First-principles data

tetragonal silver indium ditelluride (I-42d, #122) by r2SCAN => incompressibility 42 GPa; vs measured: bulk modulus 29.6 GPa (chalcopyrite)
orthorhombic InAlS2 (indium aluminum sulfide) (Ima2, #46), Zn incorporated on the Al sublattice, on 1 of 8 sublattice sites by HSE06 => calculated widest band gap in the vicinity of the Fermi level 1.591 eV, calculated energy gap between occupied and unoccupied states 0.000 eV
orthorhombic Y2FePt3Si4 (yttrium iron platinum silicide) (C222, #21), Ga incorporated on the Si sublattice (site 1 of 3), on 1 of 12 sublattice sites by HSE06 (remark: doubtful: the average over energy may be far from the value at the Fermi level itself, and can even change the other way) => N(E) within ~0.4 eV of E_F 0.288 states/eV per atom
monoclinic In3Ga2N5 (indium gallium nitride) (Cm, #8), neutral In vacancy (site 3 of 3), pure-element reservoirs, 30-atom supercell by HSE06 (remark: doubtful: it includes the strain energy of another functional's geometry) => defect formation energy 6.32 eV
rhombohedral Zn5S2SeTe2 (R3m, #160), neutral Te vacancy (site 2 of 2), calculated in a cell of 40 atoms by GW (G₀W₀@r2SCAN) => calculated widest band gap in the vicinity of the Fermi level 1.611 eV, calculated energy gap between occupied and unoccupied states 1.611 eV
tetragonal BeCdSe2 (beryllium cadmium selenide) (I-42d, #122) by vdW-DF-cx => calculated smallest valence-to-conduction band gap at the same k-point 1.757 eV
triclinic TaNbC2 (tantalum niobium carbide) (P-1, #2), neutral C vacancy (site 2 of 5), pure-element reservoirs, 32-atom supercell by PBEsol => defect formation energy 0.32 eV
orthorhombic gallium orthotantalate (Pnc2, #30), neutral Ta vacancy, pure-element reservoirs, 24-atom supercell by r2SCAN+D3(BJ)-ATM => defect formation energy 18.15 eV
tetragonal Al2SiSe (I-42d, #122) by BLYP (remark: doubtful: it includes the strain energy of another functional's geometry) => heat of formation -0.52 eV/atom
tetragonal Co-Pt compound CoPt3 (P4/mmm, #123), (110)-oriented surface, d_slab = 7.7 Å by LDA => spin polarisation in the vicinity of the Fermi level -29.71 %, largest local spin magnetic moment μ_spin 1.992 Bohr magnetons
monoclinic In2Ga2S3Se3 (C2, #5), (100)-oriented surface, d_slab = 19.0 Å by vdW-DF-cx => electron affinity (EA) 5.50 eV
orthorhombic Co-Cu compound Co3Cu4 (Imm2, #44) by PET-OMat-S (machine-learned potential) => lowest zone-center optical phonon frequency (negative if imaginary) 68.34 cm⁻¹